Relaxed structures from a DFT study of anatase TiO2 with 2 Al for Ti and 1 O vacancy in 32 formula units; lowest arrangement found, stress-free

They can include metastable forms, forms that only their symmetry keeps from distorting, and reference structures, such as a clean host or a free molecule. Many lattices were held, and may come from another functional. Learned potentials proposed many of the starting structures, and made any amorphous part.

A crystal, started in the anatase structure (Al2Ti30O63), loosely relaxed in PBEsol with the lattice free:
{"group": "Cm", "cell": {"a": 15.117, "b": 15.008, "c": 9.58, "beta": 90.21}, "sites": [["Al", "2a", 0.1401, 0, 0.2656], ["Al", "2a", 0.3549, 0.5, 0.2657], ["O", "2a", 0.0001, 0.5, 0.7916], ["O", "2a", 0.0014, 0, 0.7925], ["O", "2a", 0.0828, 0, 0.1027], ["O", "2a", 0.1234, 0.5, 0.46], ["O", "2a", 0.126, 0.5, 0.0414], ["O", "2a", 0.1269, 0, 0.4567], ["O", "2a", 0.2422, 0.5, 0.2128], ["O", "2a", 0.2512, 0, 0.1993], ["O", "2a", 0.2516, 0, 0.7923], ["O", "2a", 0.2525, 0.5, 0.7986], ["O", "2a", 0.368, 0.5, 0.4581], ["O", "2a", 0.3732, 0, 0.4568], ["O", "2a", 0.3768, 0, 0.0354], ["O", "2a", 0.379, 0.5, 0.076], ["O", "2a", 0.4978, 0, 0.2033], ["O", "4b", 0.0012, 0.2507, 0.791], ["O", "4b", 0.1207, 0.3742, 0.2961], ["O", "4b", 0.1227, 0.2487, 0.4591], ["O", "4b", 0.1233, 0.2496, 0.0439], ["O", "4b", 0.1245, 0.1246, 0.7084], ["O", "4b", 0.1247, 0.3763, 0.7091], ["O", "4b", 0.1266, 0.1235, 0.2948], ["O", "4b", 0.2424, 0.1231, 0.9599], ["O", "4b", 0.2483, 0.3733, 0.5447], ["O", "4b", 0.2488, 0.2527, 0.2093], ["O", "4b", 0.2496, 0.1264, 0.5444], ["O", "4b", 0.2498, 0.2501, 0.7965], ["O", "4b", 0.2519, 0.3756, 0.9614], ["O", "4b", 0.373, 0.2461, 0.044], ["O", "4b", 0.3738, 0.2519, 0.4565], ["O", "4b", 0.3741, 0.3754, 0.7076], ["O", "4b", 0.3741, 0.1258, 0.7084], ["O", "4b", 0.3743, 0.1256, 0.294], ["O", "4b", 0.3771, 0.3789, 0.2921], ["O", "4b", 0.4921, 0.3729, 0.9537], ["O", "4b", 0.4985, 0.1256, 0.5432], ["O", "4b", 0.4988, 0.2521, 0.2071], ["O", "4b", 0.4989, 0.3768, 0.543], ["O", "4b", 0.4995, 0.1249, 0.9566], ["Ti", "2a", 0.0056, 0.5, 0.9968], ["Ti", "2a", 0.121, 0.5, 0.2572], ["Ti", "2a", 0.25, 0.5, 0.0075], ["Ti", "2a", 0.262, 0, 0.0004], ["Ti", "2a", 0.3755, 0, 0.2548], ["Ti", "2a", 0.4896, 0.5, 0.9934], ["Ti", "4b", 0.1237, 0.1246, 0.5023], ["Ti", "4b", 0.1238, 0.2456, 0.2511], ["Ti", "4b", 0.1241, 0.3735, 0.5003], ["Ti", "4b", 0.2481, 0.2496, 0.0035], ["Ti", "4b", 0.2486, 0.3752, 0.7514], ["Ti", "4b", 0.2494, 0.1251, 0.7501], ["Ti", "4b", 0.3736, 0.1268, 0.499], ["Ti", "4b", 0.374, 0.376, 0.503], ["Ti", "4b", 0.3743, 0.2556, 0.2502], ["Ti", "4b", 0.4981, 0.2497, 0.0017], ["Ti", "4b", 0.4989, 0.1252, 0.7482], ["Ti", "4b", 0.4995, 0.3734, 0.7494]]}

A crystal, started in the anatase structure (Al2Ti30O63), loosely relaxed in PBEsol with the lattice free:
{"group": "Cm", "cell": {"a": 15.16, "b": 15.01, "c": 9.565, "beta": 90.23}, "sites": [["Al", "2a", 0.1066, 0.5, 0.7643], ["Al", "2a", 0.2567, 0, 0.4973], ["O", "2a", 0.0049, 0.5, 0.2975], ["O", "2a", 0.0067, 0, 0.6937], ["O", "2a", 0.0067, 0, 0.2887], ["O", "2a", 0.1214, 0.5, 0.9576], ["O", "2a", 0.1272, 0, 0.956], ["O", "2a", 0.1296, 0.5, 0.5737], ["O", "2a", 0.1346, 0, 0.53], ["O", "2a", 0.2488, 0.5, 0.2894], ["O", "2a", 0.2515, 0, 0.6996], ["O", "2a", 0.2526, 0, 0.2979], ["O", "2a", 0.3282, 0.5, 0.6098], ["O", "2a", 0.3751, 0, 0.9589], ["O", "2a", 0.3767, 0, 0.5391], ["O", "2a", 0.377, 0.5, 0.9644], ["O", "2a", 0.4939, 0, 0.712], ["O", "4b", 0.001, 0.3746, 0.045], ["O", "4b", 0.0016, 0.2524, 0.7101], ["O", "4b", 0.0019, 0.1259, 0.0443], ["O", "4b", 0.002, 0.25, 0.296], ["O", "4b", 0.0034, 0.3749, 0.461], ["O", "4b", 0.1259, 0.247, 0.5444], ["O", "4b", 0.1263, 0.2517, 0.9568], ["O", "4b", 0.1265, 0.3735, 0.2083], ["O", "4b", 0.1268, 0.1265, 0.2088], ["O", "4b", 0.1269, 0.1254, 0.7936], ["O", "4b", 0.1291, 0.379, 0.7916], ["O", "4b", 0.2465, 0.3736, 0.4542], ["O", "4b", 0.2509, 0.1241, 0.0447], ["O", "4b", 0.2511, 0.3755, 0.0434], ["O", "4b", 0.2519, 0.2519, 0.709], ["O", "4b", 0.2532, 0.248, 0.2933], ["O", "4b", 0.2539, 0.1242, 0.4613], ["O", "4b", 0.3738, 0.1258, 0.7958], ["O", "4b", 0.3752, 0.2497, 0.9617], ["O", "4b", 0.3766, 0.2513, 0.5456], ["O", "4b", 0.3766, 0.3751, 0.2106], ["O", "4b", 0.3773, 0.1238, 0.2098], ["O", "4b", 0.3802, 0.375, 0.799], ["O", "4b", 0.4965, 0.3772, 0.4592], ["Ti", "2a", 0.0222, 0, 0.4904], ["Ti", "2a", 0.1343, 0, 0.7539], ["Ti", "2a", 0.236, 0.5, 0.4891], ["Ti", "2a", 0.3732, 0, 0.7546], ["Ti", "2a", 0.3952, 0.5, 0.7637], ["Ti", "2a", 0.4949, 0, 0.5065], ["Ti", "4b", 0.0011, 0.2496, 0.5042], ["Ti", "4b", 0.0018, 0.3754, 0.2519], ["Ti", "4b", 0.0024, 0.1264, 0.2487], ["Ti", "4b", 0.1265, 0.376, 0.0035], ["Ti", "4b", 0.1267, 0.1268, 0.9998], ["Ti", "4b", 0.1275, 0.2557, 0.75], ["Ti", "4b", 0.2513, 0.1228, 0.2519], ["Ti", "4b", 0.2513, 0.2454, 0.5021], ["Ti", "4b", 0.2515, 0.3721, 0.2526], ["Ti", "4b", 0.375, 0.3735, 0.0058], ["Ti", "4b", 0.3763, 0.1255, 0.0045], ["Ti", "4b", 0.3766, 0.25, 0.751]]}

A crystal, started in the anatase structure (Al2Ti30O63), loosely relaxed in PBEsol with the lattice free:
{"group": "Cm", "cell": {"a": 15.139, "b": 15.005, "c": 9.574, "beta": 90.24}, "sites": [["Al", "2a", 0.3588, 0.5, 0.2584], ["Al", "2a", 0.4849, 0.5, 0.9836], ["O", "2a", 0.0008, 0.5, 0.2011], ["O", "2a", 0.0013, 0.5, 0.7876], ["O", "2a", 0.0754, 0, 0.1022], ["O", "2a", 0.1223, 0, 0.4584], ["O", "2a", 0.124, 0.5, 0.4565], ["O", "2a", 0.1291, 0.5, 0.0396], ["O", "2a", 0.2453, 0.5, 0.2106], ["O", "2a", 0.2533, 0, 0.1904], ["O", "2a", 0.2546, 0.5, 0.7954], ["O", "2a", 0.2561, 0, 0.786], ["O", "2a", 0.3712, 0.5, 0.4527], ["O", "2a", 0.3754, 0, 0.4531], ["O", "2a", 0.3787, 0.5, 0.0673], ["O", "2a", 0.3814, 0, 0.0318], ["O", "2a", 0.4971, 0.5, 0.7926], ["O", "4b", 0.0004, 0.248, 0.205], ["O", "4b", 0.0021, 0.3747, 0.9532], ["O", "4b", 0.0023, 0.2492, 0.7897], ["O", "4b", 0.1227, 0.3744, 0.2926], ["O", "4b", 0.1239, 0.2501, 0.458], ["O", "4b", 0.1248, 0.2488, 0.0416], ["O", "4b", 0.1252, 0.1233, 0.7066], ["O", "4b", 0.1254, 0.376, 0.7064], ["O", "4b", 0.1283, 0.1257, 0.2951], ["O", "4b", 0.2443, 0.1227, 0.9556], ["O", "4b", 0.2493, 0.3749, 0.5416], ["O", "4b", 0.2501, 0.2499, 0.7924], ["O", "4b", 0.2501, 0.2529, 0.206], ["O", "4b", 0.2501, 0.1251, 0.5407], ["O", "4b", 0.2524, 0.3749, 0.9576], ["O", "4b", 0.3738, 0.2517, 0.4527], ["O", "4b", 0.3743, 0.2458, 0.0407], ["O", "4b", 0.3746, 0.3741, 0.704], ["O", "4b", 0.3753, 0.1251, 0.29], ["O", "4b", 0.3753, 0.1274, 0.7052], ["O", "4b", 0.3794, 0.3787, 0.2876], ["O", "4b", 0.4928, 0.3751, 0.9538], ["O", "4b", 0.4992, 0.1257, 0.5404], ["O", "4b", 0.4994, 0.3754, 0.5408], ["Ti", "2a", 0.0104, 0.5, 0.9917], ["Ti", "2a", 0.125, 0.5, 0.2528], ["Ti", "2a", 0.1393, 0, 0.2536], ["Ti", "2a", 0.2561, 0.5, 0.0038], ["Ti", "2a", 0.2683, 0, 0.9887], ["Ti", "2a", 0.3813, 0, 0.2505], ["Ti", "4b", 0.1237, 0.1255, 0.5005], ["Ti", "4b", 0.1244, 0.3742, 0.5007], ["Ti", "4b", 0.1251, 0.2499, 0.2475], ["Ti", "4b", 0.2496, 0.2496, 0.0005], ["Ti", "4b", 0.2499, 0.1261, 0.7452], ["Ti", "4b", 0.25, 0.3752, 0.7482], ["Ti", "4b", 0.3746, 0.3761, 0.4993], ["Ti", "4b", 0.3751, 0.1267, 0.496], ["Ti", "4b", 0.376, 0.2556, 0.2465], ["Ti", "4b", 0.4992, 0.1261, 0.7483], ["Ti", "4b", 0.4995, 0.2538, 0.9981], ["Ti", "4b", 0.4997, 0.3751, 0.7477]]}

A crystal, started in the anatase structure (Al2Ti30O63), loosely relaxed in PBEsol with the lattice free:
{"group": "C2/m", "cell": {"a": 15.167, "b": 15.024, "c": 9.55, "beta": 90.22}, "sites": [["Al", "4i", 0.0559, 0.5, 0.1255], ["O", "2a", 0, 0, 0], ["O", "4i", 0.06, 0.5, 0.3264], ["O", "4i", 0.0625, 0, 0.3388], ["O", "4i", 0.0628, 0.5, 0.9206], ["O", "4i", 0.1778, 0.5, 0.0955], ["O", "4i", 0.1877, 0.5, 0.6713], ["O", "4i", 0.1902, 0, 0.0633], ["O", "4i", 0.1916, 0, 0.6613], ["O", "8j", 0.0595, 0.3757, 0.1642], ["O", "8j", 0.0609, 0.2523, 0.3334], ["O", "8j", 0.0625, 0.2481, 0.9178], ["O", "8j", 0.0626, 0.126, 0.5839], ["O", "8j", 0.0632, 0.3766, 0.5818], ["O", "8j", 0.0681, 0.1257, 0.1728], ["O", "8j", 0.1829, 0.1226, 0.8322], ["O", "8j", 0.1872, 0.3746, 0.4175], ["O", "8j", 0.1875, 0.1261, 0.4175], ["O", "8j", 0.188, 0.2499, 0.6683], ["O", "8j", 0.1881, 0.2536, 0.0828], ["O", "8j", 0.1884, 0.3745, 0.8338], ["Ti", "4i", 0.0795, 0, 0.1397], ["Ti", "4i", 0.1783, 0.5, 0.8738], ["Ti", "4i", 0.21, 0, 0.8637], ["Ti", "8j", 0.0615, 0.1282, 0.3751], ["Ti", "8j", 0.0619, 0.3776, 0.3742], ["Ti", "8j", 0.0625, 0.2547, 0.1247], ["Ti", "8j", 0.1866, 0.2495, 0.8776], ["Ti", "8j", 0.187, 0.126, 0.6218], ["Ti", "8j", 0.1871, 0.374, 0.6237]]}

A crystal, started in the anatase structure (Al2Ti30O63), loosely relaxed in PBEsol with the lattice free:
{"group": "Cm", "cell": {"a": 15.154, "b": 15.007, "c": 9.561, "beta": 90.2}, "sites": [["Al", "2a", 0.1263, 0.5, 0.7488], ["Al", "2a", 0.3969, 0, 0.7354], ["O", "2a", 0.0081, 0.5, 0.7878], ["O", "2a", 0.1234, 0.5, 0.9569], ["O", "2a", 0.1234, 0, 0.5376], ["O", "2a", 0.1262, 0.5, 0.5488], ["O", "2a", 0.1674, 0, 0.9037], ["O", "2a", 0.2475, 0.5, 0.7931], ["O", "2a", 0.2489, 0.5, 0.21], ["O", "2a", 0.2518, 0, 0.2123], ["O", "2a", 0.3687, 0.5, 0.9639], ["O", "2a", 0.3712, 0, 0.9263], ["O", "2a", 0.3742, 0.5, 0.5442], ["O", "2a", 0.379, 0, 0.5435], ["O", "2a", 0.4943, 0.5, 0.2112], ["O", "2a", 0.4957, 0.5, 0.8043], ["O", "2a", 0.4964, 0, 0.2038], ["O", "4b", 0.0001, 0.2501, 0.2063], ["O", "4b", 0.0002, 0.2513, 0.7933], ["O", "4b", 0.0004, 0.3748, 0.4578], ["O", "4b", 0.0058, 0.1225, 0.0422], ["O", "4b", 0.1243, 0.3777, 0.2942], ["O", "4b", 0.1246, 0.1246, 0.7045], ["O", "4b", 0.1247, 0.1241, 0.2926], ["O", "4b", 0.1253, 0.2516, 0.5435], ["O", "4b", 0.1258, 0.2501, 0.959], ["O", "4b", 0.1277, 0.3754, 0.7115], ["O", "4b", 0.2475, 0.2508, 0.2115], ["O", "4b", 0.2492, 0.3749, 0.0455], ["O", "4b", 0.25, 0.1254, 0.4597], ["O", "4b", 0.2505, 0.2478, 0.7953], ["O", "4b", 0.2506, 0.3743, 0.4594], ["O", "4b", 0.2564, 0.1265, 0.0484], ["O", "4b", 0.3729, 0.1213, 0.7104], ["O", "4b", 0.3746, 0.3745, 0.7084], ["O", "4b", 0.3749, 0.3735, 0.2939], ["O", "4b", 0.3751, 0.1259, 0.2945], ["O", "4b", 0.3757, 0.2483, 0.5458], ["O", "4b", 0.376, 0.2534, 0.9592], ["O", "4b", 0.4975, 0.1245, 0.0407], ["O", "4b", 0.4998, 0.3734, 0.4586], ["Ti", "2a", 0.001, 0.5, 0.9901], ["Ti", "2a", 0.1074, 0, 0.7397], ["Ti", "2a", 0.2414, 0.5, 0.005], ["Ti", "2a", 0.264, 0, 0.0141], ["Ti", "2a", 0.3647, 0.5, 0.7465], ["Ti", "2a", 0.4823, 0.5, 0.0081], ["Ti", "4b", 0.0001, 0.1263, 0.2536], ["Ti", "4b", 0.0003, 0.3762, 0.2508], ["Ti", "4b", 0.0011, 0.2499, 0.9985], ["Ti", "4b", 0.1248, 0.3772, 0.5021], ["Ti", "4b", 0.1255, 0.2545, 0.7515], ["Ti", "4b", 0.1257, 0.1271, 0.5014], ["Ti", "4b", 0.2494, 0.1276, 0.2544], ["Ti", "4b", 0.2502, 0.3749, 0.2549], ["Ti", "4b", 0.2509, 0.2505, 0.0001], ["Ti", "4b", 0.3749, 0.2444, 0.7525], ["Ti", "4b", 0.3752, 0.3732, 0.5033], ["Ti", "4b", 0.3756, 0.1243, 0.4991]]}

A crystal, started in the anatase structure (Al2Ti30O63), relaxed in PBEsol with the lattice free:
{"group": "C2/m", "cell": {"a": 15.177, "b": 14.988, "c": 9.576, "beta": 90.25}, "sites": [["Al", "4i", 0.2071, 0.5, 0.8614], ["O", "2b", 0, 0.5, 0], ["O", "4i", 0.0627, 0, 0.918], ["O", "4i", 0.0628, 0, 0.3344], ["O", "4i", 0.0649, 0.5, 0.3366], ["O", "4i", 0.1803, 0, 0.0872], ["O", "4i", 0.188, 0.5, 0.055], ["O", "4i", 0.1903, 0, 0.6706], ["O", "4i", 0.1939, 0.5, 0.6681], ["O", "8j", 0.06, 0.1258, 0.17], ["O", "8j", 0.0605, 0.2498, 0.3354], ["O", "8j", 0.0621, 0.252, 0.9187], ["O", "8j", 0.0629, 0.3764, 0.5834], ["O", "8j", 0.0632, 0.1242, 0.5833], ["O", "8j", 0.0677, 0.3742, 0.1727], ["O", "8j", 0.1842, 0.3793, 0.8352], ["O", "8j", 0.187, 0.127, 0.4186], ["O", "8j", 0.1875, 0.2516, 0.671], ["O", "8j", 0.1877, 0.2473, 0.0829], ["O", "8j", 0.188, 0.3738, 0.4183], ["O", "8j", 0.1884, 0.1251, 0.8338], ["Ti", "4i", 0.0605, 0, 0.1305], ["Ti", "4i", 0.0808, 0.5, 0.1361], ["Ti", "4i", 0.1831, 0, 0.8796], ["Ti", "8j", 0.0621, 0.3734, 0.3785], ["Ti", "8j", 0.0629, 0.2499, 0.124], ["Ti", "8j", 0.0633, 0.1257, 0.3786], ["Ti", "8j", 0.1871, 0.2558, 0.8769], ["Ti", "8j", 0.1876, 0.1254, 0.6285], ["Ti", "8j", 0.1885, 0.3756, 0.623]]}

A crystal, started in the anatase structure (Al2Ti30O63), relaxed in r2SCAN+rVV10 with the lattice free:
{"group": "C2/m", "cell": {"a": 15.185, "b": 15.002, "c": 9.555, "beta": 90.27}, "sites": [["Al", "4i", 0.207, 0.5, 0.8615], ["O", "2b", 0, 0.5, 0], ["O", "4i", 0.0629, 0, 0.3347], ["O", "4i", 0.0629, 0, 0.9177], ["O", "4i", 0.0653, 0.5, 0.337], ["O", "4i", 0.1808, 0, 0.0884], ["O", "4i", 0.188, 0.5, 0.0546], ["O", "4i", 0.1908, 0, 0.6705], ["O", "4i", 0.1944, 0.5, 0.6681], ["O", "8j", 0.0599, 0.1258, 0.1694], ["O", "8j", 0.0602, 0.2497, 0.3359], ["O", "8j", 0.0621, 0.252, 0.9183], ["O", "8j", 0.0629, 0.3767, 0.5838], ["O", "8j", 0.0633, 0.1239, 0.5837], ["O", "8j", 0.068, 0.3741, 0.1724], ["O", "8j", 0.1838, 0.3799, 0.8359], ["O", "8j", 0.187, 0.1272, 0.4181], ["O", "8j", 0.1873, 0.2517, 0.6709], ["O", "8j", 0.1878, 0.2469, 0.0835], ["O", "8j", 0.1879, 0.3734, 0.418], ["O", "8j", 0.1886, 0.1252, 0.8345], ["Ti", "4i", 0.0606, 0, 0.1301], ["Ti", "4i", 0.0809, 0.5, 0.136], ["Ti", "4i", 0.1834, 0, 0.88], ["Ti", "8j", 0.0621, 0.3734, 0.3784], ["Ti", "8j", 0.0629, 0.2498, 0.1241], ["Ti", "8j", 0.0633, 0.1256, 0.3786], ["Ti", "8j", 0.187, 0.2561, 0.8768], ["Ti", "8j", 0.1878, 0.1255, 0.6288], ["Ti", "8j", 0.1885, 0.3759, 0.6234]]}

A crystal, started in the anatase structure (Al2Ti30O63), relaxed in LDA with the lattice free:
{"group": "C2/m", "cell": {"a": 15.057, "b": 14.876, "c": 9.491, "beta": 90.27}, "sites": [["Al", "4i", 0.2066, 0.5, 0.8612], ["O", "2b", 0, 0.5, 0], ["O", "4i", 0.0629, 0, 0.9181], ["O", "4i", 0.063, 0, 0.3348], ["O", "4i", 0.0647, 0.5, 0.3374], ["O", "4i", 0.1806, 0, 0.0878], ["O", "4i", 0.1884, 0.5, 0.0553], ["O", "4i", 0.1907, 0, 0.6708], ["O", "4i", 0.1942, 0.5, 0.6672], ["O", "8j", 0.0599, 0.1257, 0.1698], ["O", "8j", 0.0604, 0.2497, 0.3354], ["O", "8j", 0.0621, 0.2519, 0.9182], ["O", "8j", 0.0629, 0.3762, 0.5838], ["O", "8j", 0.0632, 0.124, 0.5838], ["O", "8j", 0.0678, 0.3742, 0.1723], ["O", "8j", 0.1839, 0.3794, 0.8352], ["O", "8j", 0.1869, 0.1272, 0.4186], ["O", "8j", 0.1876, 0.2515, 0.6707], ["O", "8j", 0.1877, 0.2471, 0.0833], ["O", "8j", 0.1879, 0.3738, 0.4177], ["O", "8j", 0.1884, 0.1253, 0.8346], ["Ti", "4i", 0.0605, 0, 0.13], ["Ti", "4i", 0.0808, 0.5, 0.1367], ["Ti", "4i", 0.1836, 0, 0.8798], ["Ti", "8j", 0.0621, 0.3734, 0.3786], ["Ti", "8j", 0.0629, 0.2499, 0.1242], ["Ti", "8j", 0.0631, 0.1255, 0.3784], ["Ti", "8j", 0.187, 0.2554, 0.8769], ["Ti", "8j", 0.1878, 0.1255, 0.6283], ["Ti", "8j", 0.1885, 0.3756, 0.6232]]}
